DFT results

With r2SCAN+D3(BJ), we obtain for an In-on-vanadium substitution in trigonal HfVS4 (P-3m1) (substituted fraction x = 1/6) a substitution energy E_sub of 1.7 eV.